Within HSE06, monoclinic BaY2Si3O10 (P21/m, no. 11) is found to have a ΔE_f of -3.3 eV per atom.

Within HSE06, Bi2S3 (P-3m1) is found to have a computed E_g (direct) of 1.36 eV. Experiment gives Bi2S3 (Pnma) a smallest direct gap of 1.7 eV (electrodeposited film).

Within Boltzmann equation in the hybrid HSE06, Ga3AlN4 (I-42m) (temperature: 300) is found to have an orientation-averaged phonon thermal conductivity at 300 K calculated with the HSE06 hybrid functional of 123.1 W m⁻¹ K⁻¹, a lowest principal lattice thermal conductivity (LTC) at 300 K from an HSE06 phonon BTE calculation of 121.09 W m⁻¹ K⁻¹, a κ_L anisotropy (max/min) at 300 K from the HSE06 phonon BTE of 1.02, a mean relative phonon linewidth at 300 K (BTE, HSE06) of 0.33 % and a ratio of coherences' conductivity κ_C to total lattice thermal conductivity at 300 K (Boltzmann equation, HSE06) of 0.16 %.

TaMo3 (Immm) was studied in r²SCAN, where its shear modulus equals 115 GPa and its E equals 301 GPa.